SevenNet-0 (machine-learned potential) run on Ti5HfCN5 (space group P3m1) finished: G_Hill = 132.0 GPa, Hill-averaged Young's modulus = 342.2 GPa, second-order elastic constant C11 = 440.8 GPa, second-order elastic constant C12 = 176.5 GPa, second-order elastic constant C13 = 218.2 GPa, second-order elastic constant C33 = 408.4 GPa